formula & space group & theory & computed bandgap [eV] \\
\hline
tetragonal HgTa7TeSe & P4/nmm & r2SCAN+rVV10 & 0.0 \\